Computed values

Cs2CaCl4 (I4/mmm) by TPSS → calculated direct gap E_g,dir 5.643 eV
Hg2SnGeAs4 (I-4) by GGA-PBEsol → E_f 0.02 eV/atom
MnAu5 (Cmmm), on the lattice of MnPd5 by r²SCAN → nearest-neighbor distance averaged over all atoms 2.731 angstrom, mean bond length between the Au site and its 12 nearest neighbours 2.765 angstrom
Ti3Fe2Zn (P4/mmm) by r2SCAN+rVV10 → D(E) averaged from about 0.2 eV below to about 0.2 eV above E_F 0.344 states/eV per atom
Be2SnGeP4 (I-4) by GGA-PBEsol → mean atomic volume 18.4 Å³ per atom
In2SSe2 (C2/m) by GGA-PBEsol (remark: without LO-TO splitting) → ω_max(Γ) 262 cm-1
CdZnGeO4 (Pmc21) by r2SCAN+rVV10 → calculated band gap 0.37 eV
CaMgVI6 (P312) by PBEsol+DMFT → calculated band gap 2.76 eV
LaMgPtGe2 (I-4m2) by HSE → compression modulus 100 GPa
LuScB2O6 (R-3), +0.5% uniaxial strain along [0001] by PET-OMat-S (machine-learned potential) → strain energy E_s 0.113 meV atom⁻¹, σ_uniaxial (tensile > 0) 0.680 GPa
V2Ga (I4/mmm) by PET-MAD-S 1.6 (machine-learned potential) (remark: without LO-TO splitting) → ω_max(Γ) 257 cm-1
ordered Sc0.625Ga0.375N (Pmmm) by r²SCAN → electron effective mass m* 0.32 mₑ
Ta6CN5 (R32) by GGA-PBEsol → C33 853.4 GPa, C44 235.2 GPa, Poisson's ratio (Voigt–Reuss–Hill average) 0.223, isotropic aggregate V_P 6.666 km s⁻¹, S-wave velocity of the polycrystalline material 3.980 km s⁻¹, Debye temperature Θ_D from the average sound velocity 594.7 K
MoAs2 (C2/m), started as C2/m by r²SCAN → Debye temperature Θ_D from the average sound velocity 442.6 K
A15 V3Sb by GGA-PBEsol → E_f -0.27 eV/atom
Te3SeO8 (Pm) by HSE06+D3(BJ) → harmonic mean of the directional hole effective masses 1.283 mₑ, maximum phonon frequency at Γ (simulation cell) 891.9 cm-1